Computed values

With transition-state theory on optB88-vdW//r2SCAN+rVV10, we obtain for tetrakis(ethylmethylamido)hafnium adsorbed on a full inhibitor layer of (dimethylamino)trimethylsilane (bound by SiMe3(NMe2) → SiC5H14N* + ½ H2; 1.9 per nm²) on clean (0001) surface of ruthenium (10 Pa gas pressure, 1.57 nm² cell) (remark: not checked against measurements; with estimated vibrations) a log10(equilibrium coverage) of the molecularly adsorbed species at 250 °C, as a fraction of sites and with reactions neglected of -9.0. Calculations on tricarbonyl(trimethylenemethane)ruthenium adsorbed on a full inhibitor layer of 2,2,6,6-tetramethyl-3,5-heptanedione (enol) (bound by Hthd + NH2* → C11H19O2* + NH3; 1.7 per nm²), less one molecule per cell, on a-Si$_{3}$N$_{4}$ with 4.3 NH$_{2}$/nm² and 4.3 NH/nm² (10 Pa gas pressure, 1.16 nm² cell) with transition-state theory on ωB97M-V//r2SCAN+rVV10 (remark: not checked against measurements; one patch of a glass that a learned potential made; the reference layer relaxed to a lower form; the slab has a lower form; with estimated vibrations) yield a log10(equilibrium coverage) of the molecularly adsorbed species at 250 °C, as a fraction of sites and with reactions neglected of -5.9. Calculations on 1,3-diisopropylimidazol-2-ylidene adsorbed on a-SiO$_{2}$ with an OH site density of 4.1 sites/nm² (10 Pa gas pressure, 1.45 nm² cell) with transition-state theory on optB88-vdW//r2SCAN+rVV10 (remark: not checked against measurements; one patch of a glass that a learned potential made; the slab has a lower form) yield a log10(equilibrium coverage) of the molecularly adsorbed species at 250 °C, as a fraction of sites and with reactions neglected of 0.0. Calculations on (ethylcyclopentadienyl)(pyrrolyl)ruthenium adsorbed on a-Ta$_{2}$O$_{5}$ with an OH site density of 4.7 sites/nm² (10 Pa gas pressure, 1.27 nm² cell) with transition-state theory on r2SCAN+rVV10 (remark: not checked against measurements; one patch of a glass that a learned potential made; the slab has a lower form) yield a log10(equilibrium coverage) of the molecularly adsorbed species at 250 °C, as a fraction of sites and with reactions neglected of 0.0. With transition-state theory on r2SCAN+rVV10, we obtain for 1-hexyne adsorbed on clean (110) surface of tungsten (10 Pa gas pressure, 1.13 nm² cell) a log10(equilibrium coverage) of the molecularly adsorbed species at 250 °C, as a fraction of sites and with reactions neglected of 0.0. Calculations on tetrakis(dimethylamido)hafnium adsorbed on a full inhibitor layer of acetylacetone (enol) (bound by Hacac → C5H7O2* + H*; 2.6 per nm²), less one molecule per cell, on clean C54-TiSi$_{2}$(001) (10 Pa gas pressure, 1.57 nm² cell) with transition-state theory on rev-vdW-DF2//r2SCAN+rVV10 (remark: not checked against measurements; the slab has a lower form; with estimated vibrations) yield a log10(equilibrium coverage) of the molecularly adsorbed species at 250 °C, as a fraction of sites and with reactions neglected of -0.5. With transition-state theory on optB88-vdW//r2SCAN+rVV10, we obtain for bis(cyclopentadienyl)dihydridomolybdenum adsorbed on a full inhibitor layer of acetic acid (bound by AcOH → C2H3O2* + ½ H2; 5.6 per nm²), less one molecule per cell, on clean TiN (100) facet (10 Pa gas pressure, 1.78 nm² cell) (remark: not checked against measurements; with estimated vibrations) a log10(equilibrium coverage) of the molecularly adsorbed species at 250 °C, as a fraction of sites and with reactions neglected of -1.3. Calculations on tetrakis(dimethylamido)hafnium adsorbed on a full inhibitor layer of chlorotrimethylsilane (bound by SiMe3Cl + H* → SiC3H9* + HCl; 2.5 per nm²), less one molecule per cell, on a-HfO$_{2}$ with an OH site density of 6.7 sites/nm² (10 Pa gas pressure, 1.19 nm² cell) with transition-state theory on r2SCAN+rVV10 (remark: not checked against measurements; one patch of a glass that a learned potential made; with estimated vibrations) yield a log10(equilibrium coverage) of the molecularly adsorbed species at 250 °C, as a fraction of sites and with reactions neglected of -5.8. Calculations on pyrrole adsorbed on bare Cu(111) (0.88 nm² cell, gas at 10 Pa) with transition-state theory on optB88-vdW//r2SCAN+rVV10 (remark: not checked against measurements) yield a log10(equilibrium coverage) of the molecularly adsorbed species at 250 °C, as a fraction of sites and with reactions neglected of -5.7. With transition-state theory on rev-vdW-DF2//r2SCAN+rVV10, we obtain for MoO2Cl2 adsorbed on a full inhibitor layer of (dimethylamino)trimethylsilane (bound by SiMe3(NMe2) → SiC5H14N* + ½ H2; 1.8 per nm²), less one molecule per cell, on clean (111) surface of platinum (10 Pa gas pressure, 1.67 nm² cell) (remark: not checked against measurements; with estimated vibrations) a log10(equilibrium coverage) of the molecularly adsorbed species at 400 °C, as a fraction of sites and with reactions neglected of -5.2. Calculations on H2O adsorbed on a full inhibitor layer of butylphosphonic acid (bound by BuPO3H2 → PC4H10O3* + ½ H2; 5.9 per nm²) on clean (110) surface of molybdenum (10 Pa gas pressure, 1.54 nm² cell) with transition-state theory on optB88-vdW//r2SCAN+rVV10 (remark: r2SCAN+rVV10 missed its lab check on layers' densities and losses; includes a rearrangement of the surface) yield a log10(equilibrium coverage) of the molecularly adsorbed species at 250 °C, as a fraction of sites and with reactions neglected of -8.5.